DFT results

Compound  Symmetry  Theory  Theoretical direct band gap [eV]
Lu2Cr2WO12  Fddd  HSE  3.74